Calculated properties

r²SCAN run on amorphous In-Ga-Zn-O (In:Ga:Zn = 2:3:1), Zn atom (bonded to 4 O at 1.90 to 2.19 Å), defect-free, quenched sample 6 (remark: such values missed their lab check; a learned potential made the glass) finished: ⁶⁷Zn quadrupole coupling constant (C_Q) = 29.6 MHz, electric-field-gradient (EFG) asymmetry η = 0.82